DFT results

When YScInN3 (P3m1) is calculated with r2SCAN+D3(BJ) (remark: without LO-TO splitting), the top optical phonon is 612 cm-1.
When Ca2TlTaO6 (P4/mmm) is calculated with vdW-DF-cx, the volume is 14.2 Å³/atom.
We ran GGA-PBEsol on GaAl2B3P6 (P3m1) (remark: doubtful: the gap is so narrow that the bands may be inverted) and found that its mean electron mass is 0.40 m_e.
We ran GGA-PBEsol on ZrTiO4 (P-4m2) (at 2 GPa) (remark: doubtful) and found that its mean electron mass is 0.98 m_e.
When CaMgOS (R3m) is calculated with MACE-MPA-0 (machine-learned potential), the volume is 15.9 Å³/atom.
We ran PET-OMAD-S (machine-learned potential) on ordered InP0.5As0.5 (Pmn2_1) (remark: without LO-TO splitting) and found that its top optical phonon is 317 cm-1.
We ran PET-OMat-S (machine-learned potential) on Hf2Ti2CrC5 (R-3m) and found that its elastic constant C44 is 163.9 GPa.
When D022 TiAl3 is calculated with PET-OMat-S (machine-learned potential), the volume is 15.8 Å³/atom.
We ran GGA-PBE on TiZr3O8 (I4/mmm) and found that its density is 5.792 g/cm³, its mean distance to the nearest neighbour is 2.159 Å, its lattice constant a is 5.052 Å, its lattice constant c is 10.10 Å and its mean distance from the Ti site to its 8 nearest neighbours is 2.145 Å.
We ran GGA-PBE on a nanosheet of ZrPtSe4 and found that its mean distance to the nearest neighbour is 2.591 Å, its height between the outermost atoms is 3.214 Å, its lattice constant a is 3.773 Å, its lattice constant b is 6.195 Å and its mean distance from the Zr site to its 6 nearest neighbours is 2.701 Å.
We ran rSCAN on Ga4P3N (Cm) and found that its computed band gap is 0.00 eV.
When ordered Ga0.5Al0.5As (P3m1) is calculated with GW (G₀W₀@PBE), the computed smallest direct gap is 1.079 eV.
We ran GGA-PBEsol on CoAgGe2 (Pmn2_1) and found that its density of states within about 0.2 eV of the Fermi level is 0.408 states/eV per atom.
When rock-salt ZrC (Fm-3m) (pressure: 15 GPa) is calculated with GGA-PBEsol, the density of states within about 0.2 eV of the Fermi level is 0.148 states/eV per atom, the Drude plasma energy (mean over directions) is 3.329 eV and the resistivity times mean free path, ρλ (mean over directions) is 28.96 10⁻¹⁶ Ω m².
When ScFe3Mn3Sn6 (P6mm) (-0.75% biaxial strain in the (0001) plane) is calculated with SevenNet-0 (machine-learned potential), the volume is 17.3 Å³/atom.
When ordered Cu3Sn0.5Ge0.5 (Pmm2) (+0.8% [010] uniaxial strain) is calculated with GGA-PBE, the density of states within about 0.2 eV of the Fermi level is 0.266 states/eV per atom, the energy relative to the unstrained cell is 0.182 meV/atom and the uniaxial stress, positive in tension is 0.535 GPa.
We ran PBE+rVV10L on ordered Sn0.5Si0.125Ge0.375 (P3m1) (ε_biax = +1.5% in the (0001) plane) and found that its density of states within about 0.2 eV of the Fermi level is 0.106 states/eV per atom.
When ordered Mg1.5Cd1.5Sb2 (P-42m) (pressure: 6 GPa) is calculated with GGA-PBEsol, the lattice constant a is 6.480 Å, the lattice constant c is 6.262 Å, the density is 5.665 g/cm³ and the mean distance to the nearest neighbour is 2.762 Å.
When BaS (Fm-3m) (on the lattice of PbS) is calculated with GGA-PBEsol, the computed smallest direct gap is 1.290 eV. In experiments on unstrained BaS (phase not stated), the smallest direct gap is 3.94 eV (2 K, at X).
When Cu3TaSe4 (P-43m) is calculated with r2SCAN meta-GGA (remark: without LO-TO splitting), the top optical phonon is 279 cm-1.
When ordered CuIn0.75Ga0.25O2 (P2/m) (+2% [100] uniaxial strain) is calculated with DFT-LDA, the computed band gap is 0.23 eV.
We ran GGA-PBEsol on PbGe2C (R3m) (on the lattice of SnGe2C) and found that its density of states within about 0.2 eV of the Fermi level is 0.085 states/eV per atom.
We ran PET-OMat-S (machine-learned potential) on CrVF6Cl2 (Fm-3m) and found that its bulk modulus is 102 GPa.
We ran PBE+D4 on Sb4S2TeSeI4 (Pm) and found that its hole mass (harmonic mean over directions) is 1.730 m_e.